Calculated properties

monoclinic SnBr2I2 (space group C2/c, #15), at 1.5 GPa / HSE06+D3(BJ) / computed minimum vertical band gap 2.880 eV
orthorhombic In6TaVO8 (space group Pmm2, #25) / PBEsol / computed minimum vertical band gap 1.306 eV
AlSiSb (space group P3m1), +3% biaxial strain in the (11-20) plane / r2SCAN (remark: doubtful: the gap is so narrow that the bands may be crossed or inverted) / computed minimum vertical band gap 0.057 eV
rhombohedral CAl4Cl6O (space group R3m, #160) / HSE06 / computed minimum vertical band gap 3.369 eV